Simulation summary

niobium diboride (P6/mmm), diffusion of interstitial O, direction of maximum diffusivity, which lies in the (001) plane by r²SCAN + harmonic transition-state theory (remark: not checked against measurements; the real crystal is probably full of vacancies, unlike this ideal one; most of the impurity would be trapped at vacancies, so a measured diffusivity would be lower) -> log₁₀[D(100 °C)/(m² s⁻¹)] -19.8, log₁₀[D(400 °C)/(m² s⁻¹)] -14.0, log₁₀[D(800 °C)/(m² s⁻¹)] -11.4, diffusion Ea (local Arrhenius slope, 400 °C) 0.96 eV, log₁₀[D₀/(m² s⁻¹)] at 400 °C -6.9
vanadium(IV) carbide (Fm-3m), diffusion of interstitial F, stable configuration: substitutional F on the C sublattice plus the ejected C atom by RPBE + harmonic transition-state theory on rescaled r²SCAN geometries and vibrations (remark: not checked against measurements; run without spin, though r2SCAN would give the crystal moments; the small cell strains the saddle, raising its energy; a lower path may have been missed; most of the impurity would be trapped at vacancies, so a measured diffusivity would be lower) -> log₁₀[D(100 °C)/(m² s⁻¹)] -53.6, log₁₀[D(400 °C)/(m² s⁻¹)] -32.5, log₁₀[D(800 °C)/(m² s⁻¹)] -22.7, diffusion Ea (local Arrhenius slope, 400 °C) 3.51 eV, log₁₀[D₀/(m² s⁻¹)] at 400 °C -6.2
nickel (Fm-3m), diffusion of interstitial B, ferromagnetic phase by RPBE + harmonic transition-state theory (remark: this method missed its lab check on diffusivities) -> log₁₀[D(100 °C)/(m² s⁻¹)] -24.2, log₁₀[D(400 °C)/(m² s⁻¹)] -15.9, log₁₀[D(800 °C)/(m² s⁻¹)] -12.1, diffusion Ea (local Arrhenius slope, 400 °C) 1.38 eV, log₁₀[D₀/(m² s⁻¹)] at 400 °C -5.6
tungsten silicide (I4/mmm), diffusion of interstitial H, along [001], the slowest diffusion direction, tunneling neglected by PBEsol + harmonic transition-state theory on rescaled r²SCAN geometries and vibrations (remark: not checked against measurements) -> log₁₀[D(100 °C)/(m² s⁻¹)] -16.0, log₁₀[D(400 °C)/(m² s⁻¹)] -11.2, log₁₀[D(800 °C)/(m² s⁻¹)] -9.1, diffusion Ea (local Arrhenius slope, 400 °C) 0.79 eV, log₁₀[D₀/(m² s⁻¹)] at 400 °C -5.3
IrO2 (P42/mnm), S migration by the interstitial mechanism, at rest S takes a site of O and pushes that atom out, in the slowest direction, within the (001) plane by RPBE + harmonic transition-state theory on rescaled r²SCAN geometries and vibrations (remark: not checked against measurements; most of the impurity would be trapped at vacancies, so a measured diffusivity would be lower) -> log₁₀[D(100 °C)/(m² s⁻¹)] -31.9, log₁₀[D(400 °C)/(m² s⁻¹)] -20.3, log₁₀[D(800 °C)/(m² s⁻¹)] -14.9, diffusion Ea (local Arrhenius slope, 400 °C) 1.94 eV, log₁₀[D₀/(m² s⁻¹)] at 400 °C -5.8
niobium(III) nitride (P-6m2), diffusion of interstitial Cl, Cl sitting on an N site, N displaced, slowest direction, in-plane (001) by r²SCAN + harmonic transition-state theory (remark: not checked against measurements; the small cell strains the interstitial, raising its energy; the small cell strains the saddle, raising its energy; a lower path may have been missed; most of the impurity would be trapped at vacancies, so a measured diffusivity would be lower; reaching this path from the most stable site may cost more) -> log₁₀[D(100 °C)/(m² s⁻¹)] -63.5, log₁₀[D(400 °C)/(m² s⁻¹)] -38.1, log₁₀[D(800 °C)/(m² s⁻¹)] -26.4, diffusion Ea (local Arrhenius slope, 400 °C) 4.21 eV, log₁₀[D₀/(m² s⁻¹)] at 400 °C -6.6
elemental tantalum (P4_2/mnm), diffusion of interstitial H, over-barrier hopping only, D_min direction, D nearly independent of direction by r²SCAN + harmonic transition-state theory (remark: this method missed its lab check on activation energies) -> log₁₀[D(100 °C)/(m² s⁻¹)] -12.9, log₁₀[D(400 °C)/(m² s⁻¹)] -9.8, log₁₀[D(800 °C)/(m² s⁻¹)] -8.5, diffusion Ea (local Arrhenius slope, 400 °C) 0.50 eV, log₁₀[D₀/(m² s⁻¹)] at 400 °C -6.1
nickel monosilicide (Pnma), diffusion of interstitial Br, Br on the Si site with that atom kicked out in the ground state, along the fastest diffusion direction, [010] by RPBE + harmonic transition-state theory on rescaled r²SCAN geometries and vibrations (remark: not checked against measurements; the small cell strains the interstitial, raising its energy; the small cell strains the saddle, raising its energy; one saddle of the network is mostly a move of host atoms, with an assumed prefactor; most of the impurity would be trapped at vacancies, so a measured diffusivity would be lower; reaching this path from the most stable site may cost more) -> log₁₀[D(100 °C)/(m² s⁻¹)] -32.3, log₁₀[D(400 °C)/(m² s⁻¹)] -20.9, log₁₀[D(800 °C)/(m² s⁻¹)] -15.7, diffusion Ea (local Arrhenius slope, 400 °C) 1.87 eV, log₁₀[D₀/(m² s⁻¹)] at 400 °C -6.9
Ti2AlN (P63/mmc), F migration by the interstitial mechanism, in the slowest direction, along [001] by r²SCAN+rVV10 + harmonic transition-state theory on rescaled r²SCAN geometries and vibrations (remark: not checked against measurements; one saddle of the network is mostly a move of host atoms, with an assumed prefactor) -> log₁₀[D(100 °C)/(m² s⁻¹)] -77.7, log₁₀[D(400 °C)/(m² s⁻¹)] -45.4, log₁₀[D(800 °C)/(m² s⁻¹)] -30.5, diffusion Ea (local Arrhenius slope, 400 °C) 5.36 eV, log₁₀[D₀/(m² s⁻¹)] at 400 °C -5.3
wolfram (Pm-3n), diffusion of interstitial Br by r²SCAN+rVV10 + harmonic transition-state theory on rescaled r²SCAN geometries and vibrations (remark: not checked against measurements; the small cell strains the saddle, raising its energy; most of the impurity would be trapped at vacancies, so a measured diffusivity would be lower) -> log₁₀[D(100 °C)/(m² s⁻¹)] -16.7, log₁₀[D(400 °C)/(m² s⁻¹)] -12.0, log₁₀[D(800 °C)/(m² s⁻¹)] -9.8, diffusion Ea (local Arrhenius slope, 400 °C) 0.78 eV, log₁₀[D₀/(m² s⁻¹)] at 400 °C -6.2
Ti2AlC (P6_3/mmc), diffusion of interstitial N, transport along [001], the axis of lowest mobility by r²SCAN+rVV10 + harmonic transition-state theory on rescaled r²SCAN geometries and vibrations (remark: not checked against measurements; most of the impurity would be trapped at vacancies, so a measured diffusivity would be lower; reaching this path from the most stable site may cost more) -> log₁₀[D(100 °C)/(m² s⁻¹)] -54.5, log₁₀[D(400 °C)/(m² s⁻¹)] -32.4, log₁₀[D(800 °C)/(m² s⁻¹)] -22.2, diffusion Ea (local Arrhenius slope, 400 °C) 3.67 eV, log₁₀[D₀/(m² s⁻¹)] at 400 °C -5.0
dinickel silicide (Pnma), diffusion of interstitial B, transport along [100], the axis of lowest mobility by r²SCAN + harmonic transition-state theory (remark: not checked against measurements; most of the impurity would be trapped at vacancies, so a measured diffusivity would be lower; reaching this path from the most stable site may cost more) -> log₁₀[D(100 °C)/(m² s⁻¹)] -19.6, log₁₀[D(400 °C)/(m² s⁻¹)] -13.6, log₁₀[D(800 °C)/(m² s⁻¹)] -10.8, diffusion Ea (local Arrhenius slope, 400 °C) 1.00 eV, log₁₀[D₀/(m² s⁻¹)] at 400 °C -6.1
trimolybdenum silicide (Pm-3n), diffusion of interstitial He by r²SCAN + harmonic transition-state theory (remark: not checked against measurements; most of the impurity would be trapped at vacancies, so a measured diffusivity would be lower) -> log₁₀[D(100 °C)/(m² s⁻¹)] -10.1, log₁₀[D(400 °C)/(m² s⁻¹)] -8.5, log₁₀[D(800 °C)/(m² s⁻¹)] -7.8, diffusion Ea (local Arrhenius slope, 400 °C) 0.25 eV, log₁₀[D₀/(m² s⁻¹)] at 400 °C -6.6
TaN (P-62m), F migration by the interstitial mechanism, on the way F takes a site of N and pushes that atom out, in the slowest direction, nearly isotropic by RPBE + harmonic transition-state theory on rescaled r²SCAN geometries and vibrations (remark: not checked against measurements; a lower path may have been missed) -> log₁₀[D(100 °C)/(m² s⁻¹)] -60.7, log₁₀[D(400 °C)/(m² s⁻¹)] -36.2, log₁₀[D(800 °C)/(m² s⁻¹)] -24.8, diffusion Ea (local Arrhenius slope, 400 °C) 4.08 eV, log₁₀[D₀/(m² s⁻¹)] at 400 °C -5.6
divanadium nitride (P-31m), diffusion of interstitial C, migration through the N site with C kicking out its occupant, in the [001] direction of maximum diffusivity by RPBE + harmonic transition-state theory on rescaled r²SCAN geometries and vibrations (remark: not checked against measurements; the lowest interstitial has a host atom off its site, which may take a high barrier to reach; in the undisturbed crystal it would dissolve less, bind to vacancies more strongly and perhaps move faster; one saddle of the network is mostly a move of host atoms, with an assumed prefactor) -> log₁₀[D(100 °C)/(m² s⁻¹)] -40.2, log₁₀[D(400 °C)/(m² s⁻¹)] -25.2, log₁₀[D(800 °C)/(m² s⁻¹)] -18.3, diffusion Ea (local Arrhenius slope, 400 °C) 2.48 eV, log₁₀[D₀/(m² s⁻¹)] at 400 °C -6.6
an extra N atom in amorphous W2C, mean over cells, no tunneling by RPBE + harmonic transition-state theory on rescaled r²SCAN geometries and vibrations (remark: not checked against measurements; a most stable site has a host atom moved to another place, and a lower one may have been missed; the chain of hops may not join up in DFT; for H in metallic glasses such barriers are mostly above the measured ones; a learned potential made the glass; may be off by several orders of magnitude) -> diffusion coefficient at 25 °C as log₁₀(D/(m²/s)) -49.0, diffusion coefficient at 100 °C as log₁₀(D/(m²/s)) -40.4, diffusion coefficient at 400 °C as log₁₀(D/(m²/s)) -25.3